First-principles data

crystal	system	functional	⟨dNN⟩ [Å]	thickness between the outermost atoms [Å]	substituent–host NN distance in the slab [Å]
In2Pd4La	(101) film, about 9 Å thick (on the ordered crystal's own axes), with Ga for the outermost In	DFT-PBEsol	2.659	6.606	2.563